First-principles data

Calculations on a pair made of an indium monovacancy and silicon on the indium site in zinc-blende InP (defect charge -1, C1 point symmetry) with DFT-r2SCAN yield a mean distance from Si to 4 P neighbours (for the defect's Si, 64-site cell, one k-point) of 2.311 Å and a net spin moment of 1 μB.